Computed values

HSE06 ΔSCF on r2SCAN+rVV10 geometries run on Si₃N₄ (amorphous, 4.3 NH₂ + 4.3 NH per nm²), surface N atom (bonded to H and 2 Si, and to Al of the adsorbate; 0.9 Å below the adsorbate-free surface's top heavy atom) beside intact adsorbed AlMe2Cl, coverage 0.86 per nm² (remark: its lab check passed, but had no case like this; one small patch, and a learned potential made the glass; the surface is metastable, as it has a lower form) finished: core-level N 1s binding energy (from the vacuum level of the adsorbate-free surface, calibrated to one measured line) = 402.29 eV, core-level N 1s binding-energy shift (relative to the substrate's own line) = 1.21 eV
HSE06 ΔSCF on r2SCAN+rVV10 geometries run on hydroxylated α-cristobalite SiO₂(101) (single silanols, 4.9 OH/nm²), N atom (in C6H19HfInN3O2; bonded to 2 C, Hf and In) of the adsorbed product of the step In-O-H* + Hf(NMe2)4 → In-O-Hf(NMe2)3* + HNMe2 (earlier: InMe3 binds at O-H and loses Me as CH4, then H2O replaces the grafted group's Me with OH, releasing CH4 (twice)), coverage 0.61 per nm² (remark: its lab check passed, but had no case like this; the product may have lower forms) finished: core-level N 1s binding energy (from the vacuum level of the adsorbate-free surface, calibrated to one measured line) = 404.53 eV